Calculated properties

splitting of surface-bound NO into adsorbed nitrogen and oxygen atoms on Si-terminated NiSi2(111); harmonic transition-state theory on optB88-vdW//rev-vdW-DF2 (remark: the same calculation in rev-vdW-DF2 missed its lab check on barriers; the surface itself rearranges); log10 of the forward rate constant in s⁻¹ (200 °C): 10.0; log10 of the forward rate constant in s⁻¹ (300 °C): 10.7; log10 of the forward rate constant in s⁻¹ (400 °C): 11.1
LaInO3 perovskite, space group Pnma, zero stress, pseudocubic axes with a ≤ b ≤ c; r2SCAN+rVV10; lattice constant a: 4.110 Å; lattice constant b: 4.121 Å; lattice constant c: 4.121 Å; volume per formula unit: 69.76 Å³
aqueous conversion of [TaF4(OH)(H2O)] (octahedral, singlet) to [TaF4(OH)(H2O)2] (capped trigonal prismatic, singlet), reaction balanced with liquid water; ωB97M-V/SMD//B3LYP-D4 with no outer waters (remark: not checked against measurements); standard Gibbs energy change at 25 °C: 24.1 kJ/mol
isolated neutral Cd–Sb atom pair, lowest-energy electronic state found; scalar-relativistic r2SCAN; energy of the next electron configuration found above the lowest (0.35 Å apart): 0.12 eV; energy of the next electron configuration found above the lowest (0.4 Å apart): 0.34 eV; energy of the next electron configuration found above the lowest (0.45 Å apart): 0.16 eV; energy of the next electron configuration found above the lowest (0.5 Å apart): 0.08 eV; energy of the next electron configuration found above the lowest (0.6 Å apart): 0.90 eV; energy of the next electron configuration found above the lowest (0.7 Å apart): 0.19 eV
W(NtBu)2(NMe2)2 adsorbed on fluorinated β-Ga2O3(010), with 2.9 terminal F and 8.7 bridging F per nm², associative (non-dissociative) adsorption at 0.49 nm⁻²; RPBE-D3//r2SCAN+rVV10 (remark: not checked against measurements; the surface is metastable, as it has a lower form); adsorption energy (negative if bound): -2.39 eV
graphite(0001), one impact of a neutral 14 eV Ar atom, incident at 60° from the normal, on a line that passes 1.79 Å from C at the top and 1.37 Å from C at the top, slab at 0 K; r2SCAN molecular dynamics (remark: not checked against measurements; one trajectory, not a mean); kinetic energy of the reflected Ar: 9.53 eV; share of its energy that the reflected Ar keeps: 68.0 %; exit angle of the reflected Ar (from the normal): 66 degrees; scattering angle of the reflected Ar (from its incident direction): 54 degrees
Si [Fd-3m], interstitial Ti at the Frank partial of interstitial type, Burgers vector 1/3⟨111⟩, line along ⟨110⟩, fault plane (111), core structure: 5/7 ring, with every atom fourfold, one defect per 15.4 Å of line; r²SCAN; distance from Ti to its nearest atom (at the core, charge +1): 2.43 Å; Löwdin charge of Ti (at the core, charge +1): 0.67 e; Hirshfeld moment of Ti (at the core, charge +1): 0.60 μB; distance of its best site from the core's centre (charge +1): 2.1 Å; excess Voronoi volume of its best site in the clean core (charge +1): 3.9 %
Cl-doped amorphous In-Zn-O (one Cl_O, In:Zn = 2:1); HSE06 (relaxed in HSE06) (remark: a learned potential made the glass; not checked against measurements; the sites that gave a value needn't be typical); standard deviation over sites of the reaction energy of filling the O vacancy (from ½Cl2, charge 0 when empty and +1 when filled, Fermi level at the conduction band minimum): 0.29 eV
aqueous cleavage of the Si-N bond of Si(OH)3-NH2 (a cluster model of silicon nitride) by water (helped by NH4⁺), 3 additional explicit water molecules, 1 M etchant, associative mechanism; DLPNO-CCSD(T)/CBS//B3LYP-D4 plus ωB97M-V/SMD solvation (remark: this method missed its lab check); Gibbs energy of the reactant complex relative to the separated reactants (25 °C): 27.6 kJ/mol; Gibbs energy of the first transition state relative to the separated reactants (Si-O forms and H transfer, 25 °C): 44.4 kJ/mol; Gibbs energy of the first intermediate relative to the separated reactants (adduct, 25 °C): 34.3 kJ/mol; Gibbs energy of the second transition state relative to the separated reactants (2 H transfers, 25 °C): 39.1 kJ/mol; Gibbs energy of the second intermediate relative to the separated reactants (adduct, 25 °C): -0.3 kJ/mol; Gibbs energy of the third transition state relative to the separated reactants (Si-N breaks, 25 °C): 13.7 kJ/mol
C54 TiSi2(001)-on-C54 TiSi2(001) contact with 6.8 × 10¹⁴ atoms cm⁻² of interfacial chlorine, named from the bottom of the stack upward, close-packed rows mutually parallel, a and c taken as the shortest and longest axes; r²SCAN (remark: an idealized interface; a lower structure may exist); mean Bader charge of the interlayer's Cl atoms: -0.70 e; shortest Cl-Si distance: 2.99 Å; shortest Cl-Ti distance: 2.34 Å
H/Si0.5Ge0.5(100)-(2×1) (two H per dimer, one on each atom), Ge2H6 adsorbed, A = 1.22 nm² per cell; HSE06-D3(BJ)//r2SCAN+rVV10 (remark: not checked against measurements; one random arrangement of the alloy); molecular adsorption energy (negative if bound): -0.56 eV
amorphous In-Zn-O with In:Zn = 1:2, O atom (bonded to 2 In and 3 Zn; 3.34 Å from the defect) at an O vacancy (charge +2; the missing O was bonded to 3 In and 2 Zn; nearest metals Zn at 2.2 Å, In at 2.4 Å, In at 2.4 Å, Zn at 2.4 Å and In at 2.6 Å); r²SCAN (remark: not checked against measurements; a learned potential made the glass; without the cell's charged background, about 0.2 eV higher per unit of positive charge; with the core hole its sign may differ); initial-state O 1s binding-energy shift (relative to its element's mean in the defect-free film): 0.17 eV; initial-state O 1s binding-energy shift (relative to the same atom without the defect): 0.15 eV
a 4-atom Cu cluster on bare wurtzite ZnO(10-10), lowest flat-lying form; r2SCAN+rVV10 (remark: the flat form isn't level); shortest Cu-Cu distance within the cluster: 2.29 Å; shortest distance to a surface O atom: 1.89 Å; net Bader charge on the cluster: 0.46 e; net Hirshfeld spin moment on the cluster: 0.0 μB; adhesion energy against the free cluster frozen in this shape (positive if bound): 5.03 eV
am-InGaZnO4, Zn atom (bonded to 4 O; to 5 O without the defect; 2.38 Å from the defect) at an O vacancy holding one H (charge -1; as H on metal; the missing O was bonded to 2 In and 1 Zn; nearest metals In at 2.0 Å, In at 2.1 Å, Zn at 2.4 Å, Ga at 2.8 Å and Ga at 2.9 Å); LAK on r2SCAN geometries (remark: such values missed their lab check; a learned potential made the glass; metals trap two of the electrons, and in HSE06 such forms are almost never as stable as charge +1); quadrupole coupling C_Q of ⁶⁷Zn: 36.7 MHz
pseudomorphic Ta on clean Ti-terminated TiN(111); GGA-PBEsol (remark: the same calculation in r2SCAN+rVV10 missed its lab check on wetting; the slab's magnetism may be an artefact); energy per atom to add monolayer 1 from the unstrained bulk metal (negative if it wets): 0.33 eV; energy per atom to add monolayer 2 from the unstrained bulk metal: 0.02 eV; energy per atom to add monolayer 3 from the unstrained bulk metal: 0.12 eV; change in surface energy from the first monolayer, against the bulk metal: 0.67 J/m²; binding energy per atom of the first monolayer against free atoms (positive if bound): 8.61 eV
gas-phase dissociative electron attachment e⁻ + GaH2Et → GaH2 + C2H5⁻; B2GP-PLYP-D3(BJ)//ωB97X-D3(BJ) (remark: not checked against measurements); thermochemical threshold energy at 0 K: 3.33 eV
bare (001)-oriented monoclinic WO3 surface, ordered monolayer of the phosphonic acid C8H19O3P (R-PO(OH)2 → RPO3H* + H*, R = octyl, H* on a surface anion); r2SCAN+rVV10 on rev-vdW-DF2 geometries (remark: not checked against measurements; a small difference, which magnifies errors; at one density or more, protons moved, so the layer isn't quite the equation's product); reaction energy per added molecule (on going from 1.84 to 3.69 per nm², negative if favourable): -2.6 eV
reaction of Si(CH3)4 with H2O in water to give CH4 and Si(OH)(CH3)3, undissociated solutes at 1 mol L⁻¹ in pure water, no explicit solvent molecules; ωB97M-V/SMD//B3LYP-D4 (remark: checked against only a few measurements); Gibbs energy of reaction at 25 °C: -100.4 kJ/mol; electronic energy of reaction: -89.4 kJ/mol
amorphous In-Ga-O with In:Ga = 1:1, O atom (bonded to 1 In and 2 Ga; 2.55 Å from the defect) at an O vacancy holding one H (charge -1; as H on metal; the missing O was bonded to 3 In and 1 Ga; nearest metals Ga at 1.7 Å, In at 1.8 Å, In at 2.5 Å, Ga at 3.6 Å and Ga at 3.7 Å); HSE06 on r2SCAN geometries (remark: such values missed their lab check; a learned potential made the glass; metals trap two of the electrons, and in HSE06 such forms are almost never as stable as charge +1); quadrupole coupling C_Q of ¹⁷O: 4.71 MHz
H-transfer step from adsorbed SiHCl to the Mo(110) surface, SiHCl* → SiCl* + H*; harmonic transition-state theory on RPBE//rev-vdW-DF2; log10 of the forward rate constant in s⁻¹ (200 °C): 11.8; log10 of the forward rate constant in s⁻¹ (300 °C): 12.0; log10 of the forward rate constant in s⁻¹ (400 °C): 12.1; log10 of the backward rate constant in s⁻¹ (300 °C, per site at unit coverages): 8.3
monoclinic hafnium dioxide, B in an interstitial position (B_i), charge +2, spin 1/2, about C1 symmetry, nucleus: B with 3 O at 1.44 to 1.48 Å and 3 Hf at 2.60 to 2.71 Å, part of the defect and with the most spin; r2SCAN on HSE06 geometries (remark: this charge is never the stable one; in a test radical the isotropic part was over 25% off the all-electron value); isotropic ¹¹B hyperfine coupling a: 320 MHz; axial ¹¹B hyperfine coupling b (A∥ = a + 2b): 30.3 MHz
4H-carborundum [P63mc], As dopant on a Si site (As_Si), 4H polytype, quasicubic silicon site, +1 charge state, defect density 1 × 10²⁰ cm⁻³, without phonon-electron scattering; r2SCAN + T-matrix and Boltzmann transport (remark: this method missed its lab check on dopants that give free carriers; the defect's scattering is probably a little low); lattice thermal conductivity at 300 K (perpendicular to c): 238 W/(m K); lattice thermal conductivity at 300 K (along c): 209 W/(m K)
tetragonal P42/nmc HfO2 with Cr substituting 18.8% of the cation sites and charge-compensating vacancies on 4.69% of the O sites, relaxed lattice parameters and positions (zero stress), one Hf26Cr6O61 SQS, no configurational averaging; LDA (remark: the same calculation in r2SCAN+rVV10 missed its lab check; the tetragonal cell is distorted, and is tetragonal only on average); mean static permittivity (at fixed strain): 30.3; lowest principal static permittivity (at fixed strain): 19.1; middle principal static permittivity (at fixed strain): 30.6; highest principal static permittivity (at fixed strain): 41.1
Al2O3/As-terminated In0.5Ga0.5As(001), mean line of the regular Ga atoms inside the In0.5Ga0.5As in a stack; PBEsol on HSE06 geometries (remark: one small model of the interface; the alloy is an ordered stand-in); standard deviation over atoms of the initial-state Ga 2p shift: 0.04 eV